Computed values

Q: What does r2SCAN+rVV10 give for zb-GaN:Sr,Zr with Sr on 12.5% and Zr on 12.5% of cation sites (stress-free, one quasi-random Ga36Sr6Zr6N48 cell)?
A: The volume/cation is 25.56 Å³.

Q: What does r2SCAN+rVV10 give for wurtzite AlN co-doped with Mg (16.7% of cation sites) and Sn (16.7% of cation sites) (stress-free, one quasi-random Al32Mg8Sn8N48 cell, uniform polarization reversal through the layered hexagonal structure)?
A: The transition-state volume per cation is 21.64 Å³, the c/a ratio at the transition state is 1.285 and the computed E_gap (at the transition state) is 1.71 eV.

Task: estimate the r2SCAN+rVV10 result for polar orthorhombic (Pca21) Hf0.5Zr0.5O2 with Ce on 12.5% of the cation sites ((111) film at 0% biaxial strain, one quasi-random Hf14Zr14Ce4O64 cell, uniform polarization reversal with oxygen crossing the cation planes, through Pbcm).
Answer: transition-state volume per cation 33.92 Å³ and computed E_gap (at the transition state) 2.25 eV

Q: What does r2SCAN+rVV10 give for the polar Pca2₁ phase of Hf0.25Zr0.75O2 with 3.12 cat.% Ca and compensating vacancies on 1.56% of O sites (stress-free, one quasi-random Zr24Hf7CaO63 cell, lowest unconstrained path found for polarization reversal in 32 formula units)?
A: The transition-state volume per cation is 33.78 Å³ and the computed E_gap (at the transition state) is 4.36 eV.

Task: estimate the r2SCAN+rVV10 result for polar orthorhombic (Pca21) Hf0.5Zr0.5O2 with Ba on 3.12% of the cation sites and compensating vacancies on 1.56% of the O sites ((111) film at 0% biaxial strain, one quasi-random Zr16Hf15BaO63 cell, uniform polarization reversal through the tetragonal structure).
Answer: transition-state volume per cation 33.88 Å³ and computed E_gap (at the transition state) 4.23 eV

Q: What does r2SCAN+rVV10 give for the polar Pca2₁ phase of HfO2 with 12.5 cat.% Y and compensating vacancies on 3.12% of O sites ((111) film at +2% biaxial strain, one quasi-random Hf28Y4O62 cell, uniform polarization reversal with oxygen crossing the cation planes, through Pbcm)?
A: The transition-state volume per cation is 34.07 Å³ and the computed E_gap (at the transition state) is 3.83 eV.

Q: What does r2SCAN+rVV10 give for wurtzite GaN co-doped with Sr (16.7% of cation sites) and Sn (16.7% of cation sites) (stress-free, one quasi-random Ga32Sr8Sn8N48 cell, lowest unconstrained path found for polarization reversal in 48 formula units)?
A: The transition-state volume per cation is 26.84 Å³, the c/a ratio at the transition state is 1.616 and the computed E_gap (at the transition state) is 0.47 eV.

Task: estimate the r2SCAN+rVV10 result for t-phase Hf0.5Zr0.5O2 (space group P42/nmc) with 6.25 cation% Sn (clamped to the polar phase's (111) plane at -2% biaxial strain, in its own lowest orientation, one quasi-random Hf15Zr15Sn2O64 cell) (remark: the tetragonal cell is distorted, and is tetragonal only on average).
Answer: volume/cation 34.18 Å³ and average biaxial film stress σ_f (compressive negative) 1.2 GPa

Q: What does r2SCAN+rVV10 give for HfO2 (polar orthorhombic, No. 29) doped with Y and W on 12.5% and 6.25% of the cation sites respectively (stress-free, one quasi-random Hf26Y4W2O64 cell, uniform polarization reversal through the tetragonal structure)?
A: The transition-state volume per cation is 34.18 Å³ and the computed E_gap (at the transition state) is 2.91 eV.

Task: estimate the r2SCAN+rVV10 result for wurtzite GaN with Li on 12.5% of the cation sites and Hf on 25% of the cation sites (stress-free, one quasi-random Ga30Hf12Li6N48 cell, uniform polarization reversal through the layered hexagonal structure).
Answer: transition-state volume per cation 23.52 Å³, c/a ratio at the transition state 1.327 and computed E_gap (at the transition state) 1.81 eV

Q: What does r2SCAN+rVV10 give for wurtzite Zn0.67Mg0.33O:In with 4.17% cation-site substitution and 2.08% of cation sites vacant for charge compensation (stress-free, one quasi-random Zn29Mg16In2O48 cell, uniform polarization reversal through the layered hexagonal structure)?
A: The transition-state volume per cation is 22.84 Å³, the c/a ratio at the transition state is 1.343 and the computed E_gap (at the transition state) is 1.91 eV.

Task: estimate the r2SCAN+rVV10 result for wurtzite AlN with Sr on 12.5% of the cation sites and Hf on 12.5% of the cation sites (stress-free, one quasi-random Al36Sr6Hf6N48 cell, lowest unconstrained path found for polarization reversal in 48 formula units).
Answer: transition-state volume per cation 24.40 Å³, c/a ratio at the transition state 1.631 and computed E_gap (at the transition state) 2.06 eV